Simulation summary

crystal; space group; functional; density of states within about 0.2 eV of the Fermi level [states/eV per atom]
tetragonal Pt4RhTa5; P4/mmm; EV93; 0.633